As (arsenic) (P-3m1, #164), atomically thin sheet, 1-layer-thick film | rVV10 | ionization potential 5.45 eV